{"formula": "SrCeMoN₄", "sg": "P2₁/m", "xc": "DFT-r2SCAN", "hole mass (along b) [m_e]": 1.1, "hole mass (at 11° from a) [m_e]": 3.0, "hole mass (at 11° from the normal to the ab plane) [m_e]": 12}
{"formula": "beta-GaSe", "sg": "P63/mmc", "xc": "r²SCAN+rVV10 shifted to the HSE06 gap", "refractive index at long wavelengths": 2.67, "electronic permittivity": 7.12, "refractive index at 589 nm": 2.89, "birefringence at long wavelengths": 0.054, "birefringence at 589 nm": 0.035, "onset of direct absorption at 1 per μm [eV]": 2.13, "expt.": "electronic permittivity = 5.76 (hexagonal, along c); GaSe (phase not stated): refractive index = 3 (at 514 nm), size of the birefringence = 0.35 (single crystal, approximate)"}
{"formula": "Ca₈Pd₂Al", "sg": "C2/m", "xc": "DFT-r2SCAN", "width of hyperbolic range [eV]": 0.00, "mean interband ε2 from 800 to 2500 nm": 35}
{"formula": "ErRhIn", "sg": "P-62m", "xc": "DFT-r2SCAN", "unscreened plasma energy of free electrons [eV]": 3.43, "least unscreened plasma energy over polarisations [eV]": 2.94, "lowest plasmon [eV]": 13.63, "plasmonic quality −ε1/ε2 at 633 nm": 0.07, "sunlight absorbed by an opaque piece [%]": 40, "daylight through a 10 nm film [%]": 31}
{"formula": "Na2AsS2", "sg": "C2/m", "xc": "DFT-r2SCAN", "states at the Fermi level [per eV per atom]": 0.054}
{"formula": "La₂RuAuC", "sg": "P4/mmm", "xc": "DFT-r2SCAN", "reflectance (450 nm) [%]": 45, "reflectance (550 nm) [%]": 56, "reflectance (633 nm) [%]": 57, "reflectance (650 nm) [%]": 57}
{"formula": "NdBN₂", "sg": "R-3c", "xc": "DFT-r2SCAN", "electron density of states mass [m_e]": 1.1, "effective density of conduction states at 300 K [per cm³]": 3.1e+19, "distance to the next conduction band [eV]": 0.00, "hole mass [m_e]": 1.3, "hole density of states mass [m_e]": 3.6, "effective density of valence states at 300 K [per cm³]": 1.7e+20}
{"formula": "Li₃Ba₂USe₆", "sg": "C2/m", "xc": "r²SCAN+rVV10", "energy above hull [meV/atom]": 57, "cohesive energy [eV/atom]": 4.33, "density [g/cm³]": 5.06, "formation energy with spin-orbit coupling [eV/atom]": -1.715}
{"formula": "NaBaTbCl₆", "sg": "P-31c", "xc": "r²SCAN+rVV10", "formation energy [eV/atom]": -2.65}
{"formula": "La₂PbAt₂", "sg": "P-3m1", "xc": "r²SCAN+rVV10", "hole mass (in the ab plane) [m_e]": 1.0, "hole mass (along c) [m_e]": 10}
{"formula": "Y₄Co₂Zn₃", "sg": "P2/m", "xc": "DFT-r2SCAN", "elastic constant (C46) [GPa]": -10.0}
{"formula": "KYGeSe₃", "sg": "P2₁/m", "xc": "r²SCAN+rVV10", "energy above hull [meV/atom]": 34, "cohesive energy [eV/atom]": 4.32, "density [g/cm³]": 4.17}
{"formula": "Sc₃Ir", "sg": "Cmcm", "xc": "DFT-r2SCAN", "reflectance (450 nm) [%]": 42, "reflectance (550 nm) [%]": 52, "reflectance (633 nm) [%]": 53, "reflectance (650 nm) [%]": 53}
{"formula": "RbInO", "sg": "Cmcm", "xc": "DFT-r2SCAN", "volume [Å³/atom]": 22.2}
{"formula": "BaCuCmTe₃", "sg": "Cmcm", "xc": "r²SCAN+rVV10", "electron mass (along a) [m_e]": 0.24, "electron mass (along b) [m_e]": 0.83, "electron mass (along c) [m_e]": 1.5}
{"formula": "KLu₂CuS₄", "sg": "Cmcm", "xc": "r²SCAN shifted to the HSE06 gap", "computed onset above band gap [eV]": 0.44, "onset of direct absorption at 10 per μm [eV]": 3.88, "direct absorption at 589 nm [per μm]": 0.00, "efficiency of an ideal solar cell 0.5 μm thick by direct absorption [%]": 8.5}
{"formula": "BaZnSi", "sg": "Pmmm", "xc": "DFT-r2SCAN", "states at the Fermi level per eV per atom of its element (Ba 5d)": 0.54, "states at the Fermi level per eV per atom of its element (Zn 3d)": 0.008, "states at the Fermi level per eV per atom of its element (Si 3p)": 0.32}
{"formula": "C₆H₁₆Cl₆N₄O₄Re", "sg": "P-1", "xc": "r²SCAN+rVV10", "energy above hull [meV/atom]": 139, "cohesive energy [eV/atom]": 4.14, "density [g/cm³]": 2.38, "formation energy with spin-orbit coupling [eV/atom]": -0.626}
{"formula": "ScPd₃In₂", "sg": "P4/mmm", "xc": "DFT-r2SCAN", "computed band gap [eV]": 0.00}
{"formula": "Pt₂FeAl", "sg": "Pmmn", "xc": "DFT-r2SCAN", "plasma frequency [eV]": 4.25, "rms Fermi velocity [×10⁵ m/s]": 5.00, "resistivity times mean free path [×10⁻¹⁶ Ω m²]": 15.6, "lowest plasma frequency [eV]": 2.68, "highest plasma frequency [eV]": 4.96, "resistivity times mean free path along best axis [×10⁻¹⁶ Ω m²]": 11.9}
{"formula": "Te2O5", "sg": "P21", "xc": "GW (G0W0 from r²SCAN)", "computed least direct gap [eV]": 4.03, "quasiparticle weight at valence top": 0.77, "quasiparticle weight at conduction bottom": 0.80, "computed band gap with spin-orbit coupling [eV]": 3.81, "computed least direct gap with spin-orbit coupling [eV]": 4.03}
{"formula": "MgFe₂B₄", "sg": "Immm", "xc": "DFT-r2SCAN", "states at the Fermi level [per eV per atom]": 0.25}
{"formula": "Zr₂TiN₃", "sg": "Immm", "xc": "DFT-r2SCAN", "quadrupole coupling size (Ti) [MHz]": 7.00, "highest NQR line (Ti) [MHz]": 1.49}
{"formula": "Y₂Fe₃Ge₅", "sg": "Ibam", "xc": "DFT-r2SCAN", "nearest neighbours (Fe–Ge) [Å]": 2.33, "nearest neighbours (Y–Ge) [Å]": 2.96}